We ran TPSS on ferroelectric LN (Cc input geometry) (remark: doubtful: it includes the strain energy of another functional's geometry) and found that its ΔE (vs. R$\bar{3}$c phase) is -25.62 meV atom⁻¹. We ran LAK on sodium bismuthate(V) (NaBiO$_{3}$) (space group C2/m) (remark: doubtful: it includes the strain energy of another functional's geometry) and found that its ΔE (vs. R$\bar{3}$c phase) is -8.93 meV atom⁻¹. When cubic lanthanum gallium oxide is calculated with LDA (remark: doubtful: it includes the strain energy of another functional's geometry), the ΔE (vs. R$\bar{3}$c phase) is 41.31 meV atom⁻¹. We ran PBE+D2 on CuNbO$_{3}$ (space group C2/m) (remark: doubtful: it includes the strain energy of another functional's geometry) and found that its ΔE (vs. R$\bar{3}$c phase) is 61.41 meV atom⁻¹.